Formula  System  Method  Wiberg index of the scissile Zr–N bond to the leaving group
third intermediate in the aqueous cleavage of the Zr-N bond of Zr(OH)3-NHZr(OH)3 (a cluster model of the oxidised surface of a nitride of Zr) by H2O2 (keeping its O-O bond)  3 further explicit waters, etchant at 1 mol/L, a path on which the metal first binds the new group; at this point: with the bond whole and a new group other than water on the metal  ωB97M-V/SMD//B3LYP-D4  0.47